First-principles data

r2SCAN+rVV10, quasi-harmonic to first order gives Rb2ZnBe2Te4 (space group Ibam, No. 72) a r2SCAN-calculated mean Grüneisen constant at 300 K of 1.15 and a (∂P/∂T)_V at 300 K (r2SCAN) of 1.48 MPa/K.